First-principles data

## monoclinic AlGa3P2Bi2 (space group No. 5)
MS2 results
remark: doubtful: it includes the strain energy of another functional's geometry
energy relative to the composition-weighted average of Al2PBi and Ga2PBi in their I-42d forms: 1.605 meV atom⁻¹